1. cubic methane (CH₄) in No. 217: HSE06+D3 (remark: doubtful: two programs disagree under rVV10) minimum optical phonon frequency ω_min at the Γ point (imaginary modes negative) 149.0 cm-1
2. trigonal PbHgS₂ (lead mercury sulfide) in No. 156: WC minimum optical phonon frequency ω_min at the Γ point (imaginary modes negative) 36.67 cm-1
3. Pb2AuCuS2F2 in P-4m2: SevenNet-0 (machine-learned potential) minimum optical phonon frequency ω_min at the Γ point (imaginary modes negative) -139.6 cm-1
4. Y3O4Br in P4/mmm: PBEsol minimum optical phonon frequency ω_min at the Γ point (imaginary modes negative) -40.04 cm-1, average ε_∞ 4.442, direction-averaged n(0) 2.108
5. rhombohedral ZnSb₂Te in No. 160: r2SCAN+D3(BJ) minimum optical phonon frequency ω_min at the Γ point (imaginary modes negative) 36.75 cm-1
6. MgSiO3 in P21/c: PBEsol minimum optical phonon frequency ω_min at the Γ point (imaginary modes negative) 75.84 cm-1
7. monoclinic C₂₄H₁₆ in No. 4, at 2 gigapascals: r2SCAN+D3(BJ) minimum optical phonon frequency ω_min at the Γ point (imaginary modes negative) 33.27 cm-1
8. rhombohedral Zn₆S₃Se₂Te in No. 160: Stillinger-Weber (force field) minimum optical phonon frequency ω_min at the Γ point (imaginary modes negative) 37.92 cm-1
9. trigonal Fe₅Pd intermetallic in No. 164: PET-OMat-S (machine-learned potential) minimum optical phonon frequency ω_min at the Γ point (imaginary modes negative) 18.24 cm-1
10. monoclinic Mn₂Fe₅Ni₃ intermetallic in No. 10: MEAM (force field) minimum optical phonon frequency ω_min at the Γ point (imaginary modes negative) -41.47 cm-1
11. tetragonal NaCu₂VTe₄ (sodium copper vanadium telluride) in No. 111: MACE-MPA-0 (machine-learned potential) minimum optical phonon frequency ω_min at the Γ point (imaginary modes negative) 47.02 cm-1
12. tetragonal Na₂LiAsSe₄ in No. 82: PET-OMat-S (machine-learned potential) minimum optical phonon frequency ω_min at the Γ point (imaginary modes negative) 31.82 cm-1
13. tetragonal Ti₃Mo₂Cu intermetallic in No. 123: EAM (force field) minimum optical phonon frequency ω_min at the Γ point (imaginary modes negative) 116.6 cm-1
14. orthorhombic TaV₃Pt₄ intermetallic in No. 25: PET-OMat-S (machine-learned potential) minimum optical phonon frequency ω_min at the Γ point (imaginary modes negative) 52.84 cm-1
15. cubic WNi₇ intermetallic in No. 225: MEAM (force field) minimum optical phonon frequency ω_min at the Γ point (imaginary modes negative) 123.5 cm-1
16. HfRhIn5 in P4/mmm: PET-OMat-S (machine-learned potential) minimum optical phonon frequency ω_min at the Γ point (imaginary modes negative) 67.90 cm-1
17. NbCo4Al3 in P4/mmm: MACE-MPA-0 (machine-learned potential) minimum optical phonon frequency ω_min at the Γ point (imaginary modes negative) 99.41 cm-1
18. hexagonal V₄AuAlB₂ (vanadium gold aluminum boride) in No. 187: MACE-MPA-0 (machine-learned potential) minimum optical phonon frequency ω_min at the Γ point (imaginary modes negative) 53.57 cm-1
19. monoclinic C₈H₆Te₂ in No. 14: HSE06+D3(BJ) minimum optical phonon frequency ω_min at the Γ point (imaginary modes negative) 30.45 cm-1
20. orthorhombic In₃GaN₃Sb in No. 38: PBEsol minimum optical phonon frequency ω_min at the Γ point (imaginary modes negative) 54.23 cm-1
21. tetragonal B₅PBi₂Sb₂ in No. 119: PET-OMAD-S (machine-learned potential) minimum optical phonon frequency ω_min at the Γ point (imaginary modes negative) 61.06 cm-1
22. Mg4MnPd5 in P4/mmm: PBEsol (remark: not the ground state) minimum optical phonon frequency ω_min at the Γ point (imaginary modes negative) 56.75 cm-1
23. trigonal Ca₃Zn₂Ga intermetallic in No. 164: MACE-MPA-0 (machine-learned potential) minimum optical phonon frequency ω_min at the Γ point (imaginary modes negative) 56.91 cm-1
24. tetragonal caesium uranate (Cs₂UO₄) in No. 139: r2SCAN+D3(BJ) minimum optical phonon frequency ω_min at the Γ point (imaginary modes negative) 68.84 cm-1, average ε_∞ 3.842, direction-averaged n(0) 1.960, linear birefringence (e-ray index minus o-ray index) -0.197
25. tetragonal TbPdAl₅ intermetallic in No. 123: PET-OMat-S (machine-learned potential) minimum optical phonon frequency ω_min at the Γ point (imaginary modes negative) 121.5 cm-1
26. tetragonal Co₂CuAl intermetallic in No. 123: HSE06 (remark: doubtful: it relaxed to a cell whose proportions differ from the given one's by over 8%) minimum optical phonon frequency ω_min at the Γ point (imaginary modes negative) 162.7 cm-1
27. tetragonal SrAu₃Sn intermetallic in No. 129: SevenNet-0 (machine-learned potential) minimum optical phonon frequency ω_min at the Γ point (imaginary modes negative) -33.24 cm-1
28. tetragonal Ge₇Si in No. 115: PET-OMAD-S (machine-learned potential) minimum optical phonon frequency ω_min at the Γ point (imaginary modes negative) 68.03 cm-1
29. Zr2TiMg3 in P4/mmm: PBEsol minimum optical phonon frequency ω_min at the Γ point (imaginary modes negative) 100.3 cm-1
30. GaNbO4 in Cmmm: PBEsol minimum optical phonon frequency ω_min at the Γ point (imaginary modes negative) 40.70 cm-1, average ε_∞ 5.692, direction-averaged n(0) 2.386
31. galena (PbS) in Fm-3m, -0.5% biaxial strain in the (110) plane: PBEsol minimum optical phonon frequency ω_min at the Γ point (imaginary modes negative) 70.81 cm-1
32. monoclinic Ir₂Co₂PtAl₅ intermetallic in No. 12: PET-OMat-S (machine-learned potential) minimum optical phonon frequency ω_min at the Γ point (imaginary modes negative) 83.06 cm-1